1. TiVO4 (space group P-421m), +3% uniaxial strain along [110]: DFT (PBEsol) net magnetization 0.17 μ_B/atom
2. monoclinic Mn₂STe (space group Pm), uniaxial strain ∥ [100]: +1.5%, transverse dimensions constant: DFT (PBE) net magnetization 0.00 μ_B/atom
3. corundum-type Cr₂O₃, +2.25% [112̄0] uniaxial strain: PBE+U net magnetization 0.00 μ_B/atom
4. tetragonal rubidium potassium manganese fluoride RbK₂Mn₂F₇ (space group I4/mmm), +1.5% equibiaxial strain in (001), other strain components zero: DFT (PBE) (remark: not the ground state) net magnetization 0.83 μ_B/atom
5. olivine MnLiAsO₄, -0.5% [001] uniaxial strain: DFT (PBE) (remark: not the ground state) net magnetization 0.71 μ_B/atom
6. CdMn3V4O12 (space group C2/m): PBE+U net magnetization 0.25 μ_B/atom
7. CrMnSnO6 (space group P42nm): PBE+U net magnetization 0.56 μ_B/atom
8. tetragonal Fe₄RhCo₃ intermetallic (space group P4/mmm), under 9 GPa pressure: DFT (r2SCAN) net magnetization 2.34 μ_B/atom
9. TiV2Co20Si6 (space group Fm-3m): DFT (PBE) net magnetization 0.42 μ_B/atom
10. cubic barium molybdenum manganese oxide Ba₄MoMn₃O₁₂ (space group Im3̄m): DFT (r2SCAN) net magnetization 0.55 μ_B/atom
11. orthorhombic OsTl₂Cl₃Br₃ (space group Fmm2), (001) biaxial strain, ε = +3.6%: DFT (PBEsol) net magnetization 0.22 μ_B/atom
12. monoclinic Fe₂CoPdNi₄ intermetallic (space group C2/m): LDA (VWN) net magnetization 1.27 μ_B/atom
13. tetragonal Fe₆PtNi intermetallic (space group P4/mmm): DFT-LDA net magnetization 2.04 μ_B/atom
14. V4TlO8 (space group P1): DFT (r2SCAN) net magnetization 0.00 μ_B/atom
15. orthorhombic barium rhodium chromium oxide Ba₂RhCrO₅ (space group Fmmm): PBE+U net magnetization 0.10 μ_B/atom
16. hexagonal lithium chromium oxide Li₈CrO₆ (space group P6₃cm): PBE+U net magnetization 0.13 μ_B/atom